Within DFT (r2SCAN), a Ge atom occupying an Al lattice site adjacent to a Mg atom occupying an Al lattice site in w-AlN (defect charge of 0) (remark: such values missed their lab check, which had only other elements) is found to have an initial-state Al 2p core-level shift ΔEB with respect to the perfect crystal for the atom at 2.7 Å from the defect centre of 0.01 eV, an initial-state Al 2p BE shift vs. the perfect crystal (avg. of 2 atoms, 3.4 Å from defect center) of -0.21 eV, an Al 2p BE(defective) − BE(pristine), initial state only, 2-atom mean for the lower-valued of 2 kinds of site at 4.1 Å from the defect centre of -0.24 eV, an initial-state Al 2p core-level shift (CLS, binding-energy scale) from pristine bulk for one atom in the shell 4.1 Å from the defect center, higher in value of the shell's 2 site classes of 0.20 eV and an initial-state Al 2p core-level shift ΔEB with respect to the perfect crystal for the atom at 4.7 Å from the defect centre of -0.29 eV.